DFT results

DFT (r2SCAN) predicts that tetragonal TiVAl2 (P4/mmm, tetragonal) has a magnetic moment of 0.0 μB/atom.